Computed values

We ran r2SCAN+U on K₂CeMnO₄ in P2/m and found that its elastic constant (C46) is -5.0 GPa.